Computed values

Hf(cyclo[CCHCHCHCH])(N(CH3)2)3 adsorbed on Hf/N-terminated HfN(100) was studied in rev-vdW-DF2 (remark: an adsorbate's ring lies on the surface, and has nearly left its metal), where its Hf–C bond length in the adsorbate equals 2.24 Å and its r_max(C–C), adsorbate-internal bonds equals 1.46 Å.